Computed values

Within rev-vdW-DF2, CH3Cl(ads) → CH3(ads) + Cl(ads) on Al-terminated θ-phase CuAl2(001) (remark: not checked against measurements) is found to have a surface reaction energy ΔE, each adsorbate in its own cell of -1.96 eV.